Simulation summary

* YSc3Zn4 (No. 123): MS-B86bl (remark: doubtful: it includes the strain energy of another functional's geometry) ΔEf -0.38 eV/atom
* NbNi2Zn (P4/mmm): PBEsol ΔEf -0.24 eV/atom
* MgCd2HgTe4 (No. 156): r2SCAN-L ΔEf -0.54 eV/atom
* ZrNi4Ga (No. 216): BEEF-vdW ΔEf -0.42 eV/atom
* NbTi3N4 (No. 47): r2SCAN+SOC ΔEf -1.74 eV/atom
* In3SbTe2 (P-3m1): rMS-RPBEl ΔEf -0.20 eV/atom
* V3Pd2 (No. 139): rev-vdW-DF2 (remark: doubtful: it includes the strain energy of another functional's geometry) ΔEf -0.22 eV/atom
* TiCuGe (P-62m): PET-MAD-S 1.6 (machine-learned potential) ΔEf -0.45 eV/atom
* In5Al2As4Sb3 (No. 160): r2SCAN+D3(BJ) ΔEf -0.29 eV/atom
* BaCaCdS3 (Cmcm): SevenNet-l3i5 (machine-learned potential) ΔEf -1.59 eV/atom
* zircon-type ScVO4: GAM ΔEf -2.49 eV/atom
* TiTaAlC (P63mc): r2SCAN+SOC ΔEf -0.77 eV/atom